compound  symmetry  functional  remark  mixing enthalpy with respect to P4/nmm HfTaGe and P4/nmm TiTaGe [meV/atom]
HfTi3Ta4Ge4  No. 107  AM05  doubtful: it includes the strain energy of another functional's geometry  8.749